Simulation summary

NbPd3Zn2 (P4/mmm, No. 123), Mo_Nb defect, 1 of 4 replaced by r2SCAN -> lattice parameter a 2.845 Å, unit-cell edge length c 10.78 Å, average bond length at the dopant site (12 nearest neighbors) 2.830 Å, relative change in volume per atom -0.724 %
Nb3S4 (P63/m) by HISS -> density of states N(E) averaged over approximately EF ± 0.4 eV 0.271 states/eV per atom
Ag2CuAl2 (Imm2, No. 44) by PET-OMat-S (machine-learned potential) (remark: doubtful: it relaxed to a cell whose proportions differ from the given one's by over 8%) -> atomic volume 16 A^3/atom
ordered Sr0.5Ca0.5Bi3 (P4/mmm, No. 123), Y_Sr defect, 1 of 4 replaced by HSE06 -> substitution energy 0.1 eV